We ran hybrid DFT (HSE06) on V_C near the 4H-SiC/SiO$_2$ interface, SiO$_2$ on both polar faces (0.6 Å into the 4H-SiC from interface 2, the C face, (000-1), of 4H-SiC against SiO2, at a site bonded to 4 Si) (remark: one site in one model; shallow levels aren't counted; the defect moves or rebonds away from this site) and found that its most stable defect charge state at the valence-band edge of 4H-SiC is 2 e and its stable charge state at the CBM of 4H-SiC is -1 e.
We ran PBE0-D3(BJ)//ωB97X-D3(BJ) on the gas-phase electron-impact dissociative ionization e + IrH(CO)$_4$ → Ir(CO)$_4$⁺ + H + 2e (remark: not checked against measurements) and found that its E$_{th}$ (thermochemical, 0 K) is 9.99 eV.
When the gas-phase dissociative ionization e⁻ + WH2Cl2 → WHCl2⁺ + H + 2 e⁻ is calculated with r²SCAN-D4//ωB97X-D3(BJ) (remark: not checked against measurements), the E$_{th}$ (thermochemical, 0 K) is 10.97 eV.
We ran transition-state theory with Eckart tunneling on PW6B95-D3(BJ)//ωB97X-D3(BJ) on the gas-phase reaction Hf(CH3)2Cp2 + SiH3NHSiH3 → Hf(N(SiH3)2)(CH3)Cp2 + CH4 (second reactant: a molecular model of an imide bridge; surface modeled: silicon nitride) (remark: not checked against measurements) and found that its log10 k at 100 °C (high-pressure limit, k in cm³ molecule⁻¹ s⁻¹) is -23.7, its log10 k at 200 °C (high-pressure limit, k in cm³ molecule⁻¹ s⁻¹) is -22.4, its log10 k at 300 °C (high-pressure limit, k in cm³ molecule⁻¹ s⁻¹) is -21.6 and its log10 k at 400 °C (high-pressure limit, k in cm³ molecule⁻¹ s⁻¹) is -20.9.
We ran DFT (r2SCAN) on indium-doped wurtzite Al$_{0.75}$Sc$_{0.25}$N (16.7% of cation sites) (stress-free, one quasi-random Al28Sc12In8N48 cell) (remark: the same calculation in r2SCAN+rVV10 missed its lab check) and found that its basal-plane high-frequency permittivity ε$_∞$,11, 3 ∥ c is 5.12 and its ε∞ (E ∥ c) is 5.36.
When a pair of neutral Sb and Lu atoms in vacuum (lowest electronic state found, classical scattering by the repulsive part of the potential, Lu striking Sb at rest, by laboratory energy) is calculated with scalar-relativistic r²SCAN (remark: not checked against measurements), the nuclear stopping cross section at 244 eV is 659 eV Å², the nuclear stopping cross section at 731 eV is 1260 eV Å², the nuclear stopping cross section at 2437 eV is 2390 eV Å² and the nuclear stopping cross section at 7311 eV is 4050 eV Å².
When the reaction [C2H5S]* + Hf(NMe2)4 → NMe2* + [C2H5S]Hf(NMe2)3 (Hf(NMe2)4 = tetrakis(dimethylamido)hafnium) at a full inhibitor layer of diethyl sulfide (bound by Et2S → C2H5S* + C2H5*; 2.7 per nm²) on bare W(110) (1.48 nm² cell) is calculated with r²SCAN+rVV10 (remark: not checked against measurements), the reaction energy from the separated reactants to the adsorbed products is 1.38 eV and the ΔE$_{rxn}$ (separated reactants → separated products) is 2.20 eV.
We ran ωB97M-V//ωB97X-D3(BJ) on the gas-phase unimolecular decomposition of the WSCl$_4$ cation to WSCl$_3$ + Cl⁺ (remark: not checked against measurements) and found that its D(0 K) is 5.75 eV.
When H interstitial defect in a low-density amorphous InGaZnO$_4$ network (5.53 g cm⁻³) (168-atom sample no. 2, Fermi level at the conduction band minimum, against ½H2) is calculated with HSE06 (relaxed in HSE06) (remark: a learned potential made the glass; not checked against measurements), the E$_{form}$ (q = +1, most stable site) is -0.98 eV and the E$_{form}$ at the most stable site (q = -1, hydride only for q = -1) is 0.72 eV.
When polar orthorhombic (Pca21) ZrO2 with Ti on 6.25% of the cation sites (clamped to the polar phase's (001) plane at -1% biaxial strain, in its own lowest orientation, one quasi-random Zr30Ti2O64 cell) is calculated with r²SCAN+rVV10, the mean q$_B$(Ti) is 2.36 e, the mean q$_B$(Zr) is 2.69 e and the mean q$_B$(O) is -1.33 e.
When the reaction W((CH3)3CN)2(N(CH3)2)2(g) + 5 SiH2Cl2(g) → WSi2(s) + 2 CH3C(CH2)CH3(g) + 2 CH3NCH2(g) + 3 SiCl2(g) + 2 H2(g) + 4 HCl(g) + 2 NH3(g) is calculated with ωB97M-V with measured sublimation enthalpies and rev-vdW-DF2's formation energy of the solid (remark: this method missed its lab check), the enthalpy of reaction at 298 K is 7.96 eV.
When a lone molybdenum adatom at a close-packed step on Mo(110) whose edge has zinc in every second site is calculated with transition-state theory on PBEsol with r²SCAN+rVV10's prefactor (remark: the same calculation in r2SCAN+rVV10 missed its lab check on barriers; the adatom is metastable, as it's lower once it enters or rearranges the surface; the added element's arrangement is assumed; the prefactor is assumed, and may be tenfold off), the Γ$_{ex}$ per path for step descent at 25 °C is 2900 s⁻¹, the Γ$_{ex}$ per path for step descent at 100 °C is 170000 s⁻¹, the Γ$_{ex}$ per path for step descent at 250 °C is 1.8e+07 s⁻¹ and the Γ$_{ex}$ per path for step descent at 400 °C is 2.4e+08 s⁻¹.
We ran HISS on missing O atom with F added, near the boundary of amorphous Al$_2$O$_3$ on amorphous In$_3$GaZn$_2$O$_8$ (0.4 Å into the amorphous Al2O3 from interface 2) (remark: one site in one model; a nearby site is lower; a lower state of another sort isn't counted; includes a wider rearrangement of the stack; a lower structure may be missing; not checked against measurements) and found that its energy required to remove the F atom to a free atom, with the Fermi level at the VBM of amorphous In$_3$GaZn$_2$O$_8$ is 2.66 eV, its binding energy of F relative to a free F atom (positive if bound), Fermi level at midgap of amorphous In$_3$GaZn$_2$O$_8$ is 4.25 eV and its energy released on binding a free F atom, with the Fermi level at the conduction-band minimum of amorphous In$_3$GaZn$_2$O$_8$ is 5.84 eV.
When the reaction Mo(NtBu)2(NMe2)2 → Mo(NtBu)2(NMe2)* + NMe2* (Mo(NtBu)2(NMe2)2 = bis(tert-butylimido)bis(dimethylamido)molybdenum) on clean C54-TiSi$_2$(001) (1.57 nm² cell, gas at 10 Pa) is calculated with transition-state theory on r²SCAN+rVV10 (remark: this method missed its lab check on sticking probabilities; an upper limit; no saddle was found; other bonds change too; the slab has a lower form), the log10 γ (γ = reaction probability per collision) at 250 °C is 0.0.
When the gas-phase dissociative ionization e⁻ + Co(iPr-amd) → Co⁺ + iPr-amd + 2 e⁻ (iPr-amd: N,N'-diisopropylacetamidinato) is calculated with PBE0-D3(BJ)//ωB97X-D3(BJ) (remark: not checked against measurements), the E$_{th}$ (thermochemical, 0 K) is 10.62 eV.
We ran B2GP-PLYP-D3(BJ)//ωB97X-D3(BJ) on dissociative electron attachment to gas-phase SbOCl yielding O⁻ and SbCl (remark: not checked against measurements) and found that its E$_{th}$ (thermochemical, 0 K) is 3.15 eV.
When the gas-phase ion-pair process e⁻ + GaF(OH) → GaF⁺ + OH⁻ + e⁻ is calculated with B2GP-PLYP-D3(BJ)//ωB97X-D3(BJ) (remark: not checked against measurements), the E$_{th}$ (thermochemical, 0 K) is 10.70 eV.
When the gas-phase oxidative addition of CH$_3$CH$_2$I to Pt(CH$_3$)$_2$ to form Pt(C$_2$H$_5$)(CH$_3$)$_2$I is calculated with PBE0-D3(BJ)//ωB97X-D3(BJ) (remark: the same calculation in ωB97M-V missed its lab check on activation energies; backside and radical paths weren't searched), the enthalpy barrier at 298 K with respect to the free reactants on the singlet potential energy surface is -28.0 kJ mol⁻¹.
When Mo at the Σ7 (0001) twist grain boundary in hcp Ru (most stable site, one solute atom per 1.33 nm²) is calculated with DFT (r2SCAN), the distance from the Mo solute to the nearest Ru atom is 2.66 angstrom, the Bader partial charge of the Mo impurity atom is 0.81 e and the Voronoi atomic volume of segregated Mo is 13.9 Å^3.
We ran hybrid DFT (HSE06) on interstitial O in a non-crystalline In-Ga-Zn mixed oxide (In:Ga:Zn = 1:3:2 by moles of metal) (at a site where it rests at charge 0 as a peroxide ion, with O bonded to Zn at 1.98 Å, Zn at 2.07 Å, and O bonded to Ga at 1.85 Å, Ga at 2.13 Å, Fermi level at the conduction band minimum, against ½O2) (remark: a learned potential made the glass; not checked against measurements, and a related check on crystals missed; a single hole may be bound too weakly; one site in one model; includes a lasting rearrangement of the glass) and found that its formation energy in charge state -1 is 0.09 eV.
When the complex formed by interstitial N and interstitial N in Si (charge 0, C2h symmetry, local vibrational mode: the 2nd highest of 8, shared by the defect's N and N) is calculated with DFT (r2SCAN), the fractional contribution to the mode's kinetic energy from the defect's other nitrogen atom is 0.41, the KE(N)/KE(mode) for one of the defect's two N atoms is 0.41, the maximum kinetic energy distribution (KED) fraction among the 4 silicon atoms 1.73 Å from the defect's nitrogen is 0.05, the fraction of the mode's kinetic energy on a Si atom 1.73 Å from the defect's N atom (2nd largest fraction among 4 such atoms) is 0.05, the fraction of the mode's kinetic energy on a Si atom 1.73 Å from the defect's N atom (3rd largest fraction among 4 such atoms) is 0.04 and the fraction of the mode's kinetic energy on a Si atom 1.73 Å from the defect's N atom (4th largest fraction among 4 such atoms) is 0.04.
When a pair of neutral O and Co atoms in vacuum (lowest electronic state found, relative to the separate atoms) is calculated with scalar-relativistic r²SCAN (remark: not checked against measurements), the pair interaction energy at an interatomic distance of 0.4 Å is 865.8 eV, the pair interaction energy at an interatomic distance of 0.45 Å is 601.6 eV, the pair interaction energy at an interatomic distance of 0.5 Å is 419.9 eV and the pair interaction energy at an interatomic distance of 0.6 Å is 213.0 eV.
When As substituting for Al in corundum (Al$_2$O$_3$) (charge +1, spin 1/2, about C3 symmetry) is calculated with r²SCAN on HSE06 geometries (remark: this charge is never the stable one), the summed spin population Σρ(Al) is 0.01 electrons, the summed spin population Σρ(As) is 0.29 electrons and the summed spin population Σρ(O) is 0.70 electrons.
We ran optB88-vdW//rev-vdW-DF2 on the dissociation of adsorbed SiF$_3$I into adsorbed SiF$_3$ and I on Ni/Si-terminated NiSi(010) (b < a < c setting) (remark: the same calculation in rev-vdW-DF2 missed its lab check) and found that its reaction barrier measured from the adsorbed reactant is 0.28 eV and its apparent activation energy relative to the gas-phase reactant is -0.19 eV.
We ran transition-state theory on rev-vdW-DF2//r²SCAN+rVV10 on methanethiol adsorbed on bare TiN(100) (1.16 nm² cell, gas at 10 Pa) (remark: not checked against measurements) and found that its log10 θ$_{eq}$ of the intact molecule at 250 °C, neglecting reactions is -5.7.
When an O atom (bonded to C, and to Hf of the surface) of intact adsorbed acetic acid on hydroxylated monoclinic HfO2(-111), with 2.3 terminal OH and 2.3 bridging OH per nm² (coverage 0.76 per nm²) is calculated with PBEsol ΔSCF on r²SCAN+rVV10 geometries (remark: not checked against measurements; at best metastable, as a reacted form is lower), the O 1s binding energy shift relative to O bonded to C in gas-phase AcOH is -0.80 eV.
We ran PBE0-D3(BJ)//ωB97X-D3(BJ) on gaseous TaCl2Br⁻ (quartet, anion of: bromodichlorotantalum) and found that its doublet-state electronic energy with respect to the quartet state is 0.35 eV.
When the dissociation of adsorbed CH$_2$OH into adsorbed CH$_2$ and OH on the Si-terminated NbSi$_2$(10-12) surface is calculated with RPBE//rev-vdW-DF2, the reaction barrier measured from the adsorbed reactant is 0.68 eV.
When the complex formed by O substituting for C and O substituting for C in 4H-SiC in P6$_3$mc, #186 (4H polytype, charge -1, spin 1/2, on the hexagonal site of C and the hexagonal site of C, about C1 symmetry, nucleus: O with 3 Si at 1.74 to 1.93 Å, part of the defect, 3.97 Å from the atom with the most spin) is calculated with DD-PBE0 on HSE06 geometries, the isotropic part of the ¹⁷O hyperfine tensor is -15.5 MHz, the A$_{dip}$(¹⁷O) (A∥ = A$_{iso}$ + 2A_dip) is -0.49 MHz, the ¹⁷O quadrupolar coupling constant C$_Q$ is 6.79 MHz and the Voronoi spin population of the atom is 0.005 electrons.
When the conversion of NH$_3$* and I* into NH$_2$* and HI* over the silicon-terminated (10-11) facet of hexagonal MoSi$_2$ is calculated with harmonic transition-state theory on optB88-vdW//rev-vdW-DF2 (remark: the same calculation in rev-vdW-DF2 missed its lab check on barriers; the surface itself rearranges), the log10(k$_f$/s⁻¹) at 200 °C, per site at unit coverages is -1.0, the log10(k$_f$/s⁻¹) at 300 °C, per site at unit coverages is 1.4 and the log10(k$_f$/s⁻¹) at 400 °C, per site at unit coverages is 3.2.
We ran harmonic transition-state theory on r²SCAN+rVV10//rev-vdW-DF2 on the reaction cyclo[CCH2CH2CHCHCH2CH2CH]* → cyclo[CCH2CH2CCHCH2CH2CH]* + H* on Ir(211) (remark: the same calculation in rev-vdW-DF2 missed its lab check on barriers) and found that its log10(k$_1$/s⁻¹), forward step, T = 200 °C is 10.2, its log10(k$_1$/s⁻¹), forward step, T = 300 °C is 10.7, its log10(k$_1$/s⁻¹), forward step, T = 400 °C is 11.0 and its log10 k$_b$ (s⁻¹ per site, unit coverages) at 300 °C is 6.9.
We ran r²SCAN+rVV10 on the reaction N(g) → N(surface) on initially unpassivated RuAl(110) with nitrogen adsorbed to an areal density of 1.0 atoms/nm² (1.00 nm² cell) (remark: this method missed its lab check; r2SCAN+rVV10's magnetism here may be an artefact) and found that its avg. reaction energy, zero to current coverage is -5.78 eV.